DFT results

crystal & space group & case & functional & theoretical band gap [eV] \\
\hline
rhombohedral MgSe$_{2}$ & R$\bar{3}$m & biaxial ε$_{∥}$ = +1.2%, (0001) plane & LDA & 0.00 \\
PbSiS2Se2 & C2, no. 5 & on the lattice of GeSiS2Se2 & SCAN+rVV10 & 0.43 \\
rhombohedral ScCd$_{3}$AlO$_{6}$ & R3m & - & HSE06 & 2.19 \\
CaLaNi2Si4 & Amm2 & - & r2SCAN+rVV10 & 0.00 \\